Calculated properties

According to HSE06 ΔSCF, an O atom (bonded to 4 Hf at 2.13 to 2.37 Å; 2.1 Å from the defect's centre; 5.2 Å into the monoclinic HfO2 from the interface) at an O vacancy (charge +2; 5.9 Å into the monoclinic HfO2 from the interface) in a stack of HfO2 (monoclinic, (001) orientation) on SiO2 (amorphous) (remark: atoms' shifts narrowly missed their lab check; one small model of the interface) has an O 1s core-level shift relative to the mean binding energy inside the defect-free monoclinic HfO2 of 1.12 eV.

At the HSE06 hybrid DFT level, the sulfur-germanium pair (SN–GeAl) in wurtzite aluminium nitride (space group P63mc, No. 186) (charge -1, spin 1/2, about Cs symmetry, nucleus: S with 3 Al at 2.18 to 2.20 Å and 1 Ge at 2.52 Å, part of the defect, 2.52 Å from the atom with the most spin) shows a spin density integrated over the atom's Voronoi cell of 0.129 electrons, a N_s↑ − N_s↓ in the atom's PAW sphere of 0.016 electrons, a net p-electron spin within the atom's projector augmented-wave sphere of 0.035 electrons and a d-orbital spin population in the atom's PAW sphere of 0.019 electrons.

According to HSE06 ΔSCF on r2SCAN+rVV10 geometries, an F atom (bonded to 2 Zn of the surface) of reacted HF (split into F (on Zn) and H (on O)) on clean wurtzite ZnO(10-10) (areal coverage of 0.75 per square nanometer) (remark: not checked against measurements; other products may be lower) has a F 1s binding energy shift relative to F bonded to H in gas-phase HF of -5.54 eV.

According to r2SCAN meta-GGA, an extra In atom in amorphous Ni60Nb40 (relaxed from the largest voids, mean over sites) (remark: this method missed its lab check; a learned potential made the glass; single hops understate the barrier to diffusion) has a single-hop diffusion barrier, easiest hop of 1.47 eV.

According to r2SCAN + Kubo-Greenwood on PBEsol geometries, platinum atoms randomly occupying copper lattice sites in cubic copper (Cu) (space group Fm-3m, No. 225) (defect-to-lattice-site ratio 2.9:100, frozen ions, orientationally averaged) (remark: spin-orbit coupling, which is left out, would probably raise it) has a ρ_res of 4.1 μΩ-cm and a concentration-normalised residual resistivity of the defects of 1.4 μΩ cm per % of sites.

At the DFT (PBEsol) level, the band of the O-H stretch of OH bonded to two Hf (one mode per cell) at the reacting site after the step O-MoF5* + H2O → O-MoF4(OH)* + HF (earlier: MoF6 binds at O-H and loses F as HF) on hydroxylated monoclinic HfO2(-111) with terminal and bridging OH densities of 2.3 and 2.3 nm⁻² respectively (A_cell = 1.3 nm²) (remark: not checked against measurements; other bonds also changed, which the equation doesn't show; the product may have lower forms) shows an IR band intensity per simulation cell (electric field along the surface normal) of 20 km/mol.

At the r2SCAN-D4/SMD//B3LYP-D4 with no outer waters and a literature proton hydration energy level, the [WOF4(H2O)]⁻/[WF4(OH)2]²⁻ redox couple in water (remark: the same calculation in ωB97M-V/SMD missed its lab check; the method's mean absolute error on like measurements is 0.26 V) shows a standard reduction potential on the SHE scale of -1.61 V.

At the r2SCAN meta-GGA level, solute Ir atoms in orthorhombic titanium monosilicide (TiSi) (space group Pnma, No. 62) (element-rich limits at μ_i = μ_i(pure element) or where a vacancy formation energy reaches zero, other compounds neglected) (remark: this method missed its lab check) shows an equilibrium activation energy Q for diffusion via Ti vacancies in the Ti-rich limit, measured from its lowest-energy site of 8.89 eV and a Si-rich equilibrium activation enthalpy of diffusion via V_Ti, with its most stable site as the zero of energy of 4.54 eV.

At the optB88-vdW//rev-vdW-DF2 level, the reaction MoO2I2* + H* → MoO2I* + HI* on Mo(321) precovered with 10.8 H per nm² (1.11 nm² cell) (remark: the same calculation in rev-vdW-DF2 missed its lab check on clean surfaces' barriers; the layer rearranges into a higher form than its reference, and a lower one may exist; it may split as it lands; the path's real top is probably higher; only an estimate, as no saddle converged) shows an E_a relative to separately adsorbed reactants of 2.22 eV.

At the r2SCAN ΔSCF on r2SCAN+rVV10 geometries level, a surface C atom (bonded to 3 H, and to C of the adsorbate; 1.7 Å above the adsorbate-free surface's top heavy atom) beside reacted GaMe3 (split into C2H6Ga (on O) and C2H6 (with CH3 from the slab, with no bond to the surface)) on low-cristobalite SiO2(101) covered with OCH3 at an areal density of 4.9 nm⁻² (areal coverage of 0.61 per square nanometer) (remark: its lab check passed, but had no case like this; other products may be lower) shows a C 1s core-level binding energy (CLBE, from the surface's pre-adsorption vacuum level, aligned to one measured peak) of 289.62 eV.

According to PBEsol on HSE06 geometries, an O vacancy (charge +2; 1.4 Å into the amorphous SiO2 from the interface; nearest its centre are Si at 2.2 Å, O at 2.3 Å and O at 2.3 Å) in a stack of SiO2/GaN(1-100) stack (remark: atoms' shifts narrowly missed their lab check; one small model of the interface) has a defect-induced Si 2p core-level binding-energy shift without final-state effects, for an individual atom 2.2 Å from the defect centre of 2.14 eV, a defect-induced initial-state O 1s binding-energy shift for one atom 2.3 Å from the defect center (lower-valued of 2 site types at that distance) of 1.30 eV, an initial-state contribution to the defect-induced O 1s binding-energy shift ΔE_B of an individual atom 2.3 Å from the defect center (algebraically higher of 2 distinct shifts at that distance) of 1.60 eV, a defect-induced N 1s core-level binding-energy shift without final-state effects, for an individual atom 2.4 Å from the defect centre of 1.43 eV, a defect-induced O 1s core-level binding-energy shift without final-state effects, for an individual atom 2.5 Å from the defect centre of 0.87 eV and a defect-induced Si 2p core-level binding-energy shift without final-state effects, for an individual atom 2.7 Å from the defect centre of 1.25 eV.

According to RPBE on r2SCAN geometries, tantalum-site yttrium (YTa) in tetragonal Ta4N5 (space group I4/m, No. 87) (element-rich limits at μ_i = μ_i(pure element) or where a vacancy formation energy reaches zero, other compounds neglected) (remark: not checked against measurements) has a solution energy of Y under Ta-rich conditions, relative to bulk Y of -0.33 eV and a solution energy of Y under N-rich conditions, relative to bulk Y of -2.10 eV.